First-principles data

We ran r2SCAN+rVV10 on MgH2SO4F2 (space group P21/c) and found that its calculated bandgap energy is 7.12 eV.
We ran hybrid DFT (HSE06) on Cs4RbBr5 (space group R-3m) and found that its calculated bandgap energy is 5.68 eV.